formula & space group & case & method & remark & result \\
\hline
argutite (germanium dioxide) & - & silicon atom occupying a germanium lattice site, isotropic average, with 1e20 neutral defects per cm³ & HSE06 (partly with r2SCAN force constants) + T-matrix and Boltzmann transport & the same calculation in r2SCAN missed its lab check & lattice thermal conductivity at 300 K with defect scattering from the mass difference only 49.5 W/m-K; κ$_{lat}$ at 300 K with the defect modeled as a pure force-constant perturbation 50.8 W/m-K \\
diamond cubic silicon & Fd$\bar{3}$m & substitutional niobium, q = +1, Nb relaxed off-site, no electron–phonon scattering, defect density 1e20 cm⁻³ & PBEsol (partly with r2SCAN force constants) + T-matrix and Boltzmann transport & the same calculation in r2SCAN missed its lab check on dopants that give free carriers; from a small supercell, whose images affect the defect strongly & LTC at 300 K with a 20 nm boundary MFP 9.79 W/m-K; LTC at 300 K with a 100 nm boundary MFP 16.0 W/m-K; LTC at 300 K with a 1000 nm boundary MFP 25.0 W/m-K \\
tetragonal rutile tin dioxide & - & nitrogen atom occupying an oxygen lattice site, charge state -1, free-carrier scattering neglected, defect concentration 1 × 10²⁰ cm⁻³, directionally averaged & HSE06 (partly with r2SCAN force constants) + T-matrix and Boltzmann transport & the same calculation in r2SCAN missed its lab check on dopants that give free carriers; the defect's scattering is probably a little low & κ$_{lat}$ at 300 K with the defect modeled as a pure force-constant perturbation 45.0 W/m-K \\
zinc-blende GeSi & - & niobium atom occupying a germanium lattice site, chemically ordered cell, 1E20 defects/cc, each of charge +1, Nb relaxes away from the substitutional site, carrier scattering of phonons omitted & r2SCAN + T-matrix and Boltzmann transport & this method missed its lab check on dopants that give free carriers; the real, disordered material conducts heat much less well & LTC at 300 K with a 20 nm boundary MFP 7.37 W/m-K; LTC at 300 K with a 100 nm boundary MFP 14.2 W/m-K; LTC at 300 K with a 1000 nm boundary MFP 25.0 W/m-K \\